First-principles data

| compound | space group | case | method | remark | result |
|---|---|---|---|---|---|
| α-BeO | - | F substituting for O, charge -1, atom: Be with 3 O at 1.65 to 1.67 Å and 3 Be at 2.06 to 2.17 Å, 2.8 Å from the defect | r2SCAN ΔSCF | such values missed their lab check, which had only other elements | Be 1s binding energy shift with respect to the pristine bulk -2.14 eV |
| amorphous In-Ga-Zn-O (In:Ga:Zn = 2:3:1) | - | Ga atom (bonded to 4 O; 3.89 Å from the defect) at an O vacancy holding one H (charge +1; as H on metal; the missing O was bonded to 2 In, 1 Ga and 1 Zn; nearest metals Ga at 2.1 Å, In at 2.2 Å, Zn at 2.3 Å, In at 2.9 Å and Ga at 3.5 Å) | HSE06 on r2SCAN geometries | such values missed their lab check; a learned potential made the glass | ⁷¹Ga C_Q 11.2 MHz |
| amorphous In-Zn oxide (In:Zn = 1:2) | - | O atom (neighbours Zn at 1.96 Å (which has 4 O), Zn at 2.03 Å (4 O), Zn at 2.05 Å (4 O), Zn at 2.24 Å (5 O)), defect-free, quenched sample 2, 1 eV broadening, energy scale calibrated to ZnO's measured peak | r2SCAN with half a core hole | not checked against measurements; a learned potential made the glass | σ$_{peak}$ (O K-edge absorption, 1st of 2 peaks) 1.24 Mb; absolute height of the 2nd of 2 peaks in the oxygen K-edge absorption spectrum 0.88 Mb |
| bare (111) surface of cubic bixbyite In$_2$O$_3$ | - | O atom (in HO2; bonded to O, and to 2 In of the surface) of reacted H2O2 (split into HO2 (on In) and H (on O)), coverage 0.56 per nm² | r2SCAN ΔSCF on r2SCAN+rVV10 geometries | not checked against measurements; other products may be lower | O 1s initial-state CLS relative to the O bonded to H and O in the free H$_2$O$_2$ molecule -0.37 eV |
| TiBr$_4$* → TiBr$_3$* + Br* over Al-terminated Al$_3$Ti(110) in the presence of 7.1 CH$_3$ per nm² | - | 1.4 nm² cell | rev-vdW-DF2 | this method missed its lab check on clean surfaces' barriers; the layer has a lower arrangement that the search missed; the search may have missed a lower arrangement of the layer; the layer is metastable; getting through the layer probably has a higher barrier; it binds differently on the clean surface; the clean surface's value is doubtful | ΔE$_a$,app (covered − clean), with gas-phase reference states 2.75 eV |
| ordered Mg$_{0.25}$Zn$_{0.75}$Se | P$\bar{4}$3m, no. 215 | Ba substituting for Zn, an ordered alloy | DFT-HSE06 | a charge may not be stable; the host's gap may be too narrow | (1+/0) defect level above the top of the valence band 0.04 eV; (1+/0) defect level below the bottom of the conduction band 2.60 eV |
| one additional O atom incorporated in an amorphous W$_{39}$Si$_{23}$N$_{38}$ matrix | - | in one cell, at the highest saddle of the easiest endless path, with nearby atoms Si 1.78, Si 1.89, W 2.44 Å away, without zero-point energy | PBEsol on rescaled r2SCAN geometries | not checked against measurements; for H in metallic glasses such barriers are mostly above the measured ones; a learned potential made the glass | activation energy for permeation per atom relative to triplet O$_2$ gas -0.99 eV; diffusion activation energy E$_D$ 3.18 eV |
| diamond-cubic Ge | Fd$\bar{3}$m, no. 227 | Ce at a substitutional site | r2SCAN with HSE06 band edges | a further charge may be stable; this method missed its lab check | q$_{max}$ (stable charge states) 1 e; lower limit of the stable charge states -1 e |
| MgO(100) with 2 F substituted for each O at 11.4 per nm², from the bare surface | - | recoil ejection of MgF4 from the surface, kick along the outward normal to the group MgF4 as a whole with ligands that it shared with its neighbours, which has 1 Mg-F and 7 F-Mg bonds to the surface and whose Mg lies 0.45 Å below the highest atom, 1.41 nm² cell at 0 K, one trajectory after a recoil of 23.88 eV | r2SCAN molecular dynamics | the fragment may still share charge with the slab where its flight was stopped | potential energy gained by the system at time 7.95 fs 2.12 eV; potential energy gained by the system at time 15.8 fs 4.95 eV; potential energy gained by the system at time 24.54 fs 7.20 eV; potential energy gained by the system at time 34.27 fs 9.25 eV; potential energy gained by the system at time 44.66 fs 11.65 eV; potential energy gained by the system at time 57.92 fs 14.27 eV |
| NH$_3$-mediated Si–N bond cleavage in the Si(NH$_2$)$_3$-NH$_2$ cluster model of SiN_x in water | - | 3 further explicit waters, etchant at 1 mol/L, associative path | ωB97M-V/SMD//B3LYP-D4 | this method missed its lab check | Gibbs free energy of the third intermediate (adduct) relative to the separated reactants at 25 °C 58.2 kJ/mol; relative Gibbs energy of the post-reaction complex (25 °C, separated reactants as zero) 5.9 kJ/mol |
| diffusion of Sb along the Σ11 (113)[1$\bar{1}$0] symmetric tilt GB in fcc Rh | - | - | DFT-r2SCAN | this method missed its lab check | energy of substitutional Sb relative to the lowest-energy Sb configuration there 0.00 eV; excess energy of the Sb_Rh–V_Rh defect complex over the most favorable Sb state there 1.00 eV |
| (111) face of TiN with NH filling all positions of the missing next nitrogen layer | - | surface N atom (bonded to H and 3 Ti, and to In of the adsorbate; 0.1 Å above the adsorbate-free surface's top heavy atom) beside the adsorbed product of the step N-H* + InMe3 → N-InMe2* + CH4, coverage 1.08 per nm² | PBEsol ΔSCF on r2SCAN+rVV10 geometries | its lab check passed, but had no case like this; an idealized termination; the product may have lower forms | E$_B$(N 1s) (E$_F$ = 0, calibrated to one experimental line) 397.17 eV; ΔBE(N 1s) vs. the substrate peak -0.27 eV |